DFT results

crystal & symmetry & theory & highest magnetic moment on any atom [μB] & μ_0M_s [T] & absolute DOS spin polarization at EF [%] & energetic preference for ferromagnetism over the lowest-lying alternative ordering [meV per magnetic atom] \\
\hline
TlNi8F24 & Pm-3 & r2SCAN & 1.24 & 0.33 & 100 & 13 \\